tetragonal BaAu₂Te₂ [I4₁/amd] by r²SCAN+rVV10 -> magnitude of the Au quadrupole coupling constant 573 MHz, highest Au NQR frequency 287 MHz
tetragonal Ti₂CrIr [P4/mmm], 193Ir Mössbauer spectrum by r2SCAN -> electric quadrupole splitting at the iridium nucleus -2.44 mm/s, Ir-site Vzz -15.8 ×10²¹ V/m², Ir-site field-gradient asymmetry parameter 0.00
half-Heusler TiRhSb by HSE06 with spin–orbit coupling -> Seebeck coefficient S (undoped, DOS scattering, 900 K) 665 uV/K
monoclinic NiPtCu₂ [C2/m] by r2SCAN -> Néel temperature TN 47 K, mean-field critical temperature 64 K, Curie–Weiss θ -1.1 K, bandwidth of the spin-wave dispersion 142 meV